First-principles data

compound  system  method  remark  ZPE correction to the solution energy at the lowest-energy site, relative to gaseous N2 [eV]
one additional N atom incorporated in an amorphous TiN matrix  results from individual cells averaged  r2SCAN meta-GGA  not checked against measurements; a most stable site has a host atom moved to another place, and a lower one may have been missed; a learned potential made the glass  0.02